First-principles data

With vdW-DF-cx, we obtain for Nb5Ge3 (space group I4/mcm) an energy of formation of -0.5 eV per atom.

Calculations on Zn2SiO4 (space group R-3, No. 148) with SCAN yield a theoretical least direct gap of 3.42 eV. In experiments on Zn2SiO4 (R-3), the band gap is 5.4 eV (willemite).